Crystal & Symmetry & System & Method & Remark & Energy of substitution [eV] \\
\hline
Ag$_2$F & P-3m1, trigonal & $\mathrm{O_{F}}$ center, 1 in 9 & DFT-LDA & - & 1.71 \\
Se & C2, monoclinic & $\mathrm{As_{Se}}$ center (site 2 of 2), under +2% of biaxial strain in the (11-20) plane, 1 in 24 & DFT (PBE) & doubtful: it includes the strain energy of another functional's geometry & 0.22 \\
MoSSe$_3$W & P3m1, trigonal & $\mathrm{Sb_{Se}}$ center (site 2 of 3), 1 in 12 & optB88-vdW & doubtful: it includes the strain energy of another functional's geometry & 2.27 \\
GeSi & Pnma, orthorhombic & $\mathrm{N_{Ge}}$ center, 1 in 16 & DFT (PBE) & doubtful & 1.50 \\
CuPt-ordered As$_2$GaIn & - & $\mathrm{Sn_{Ga}}$ center, 1 in 7 & AM05 & doubtful: it includes the strain energy of another functional's geometry & 0.89 \\
Cd$_2$SeTe & P3m1, trigonal & $\mathrm{As_{Te}}$ center, 1 in 9 & DFT-LDA & - & 1.25 \\
GaInO$_3$ & Cm, monoclinic & $\mathrm{F_{O}}$ center (next to 2 Ga), 1 in 18 & r2SCAN meta-GGA & - & 0.17 \\
NNbTa & P3m1, trigonal & vanadium-for-Ta substitution, 1 in 9 & PET-OMat-S (machine-learned potential) & - & 0.04 \\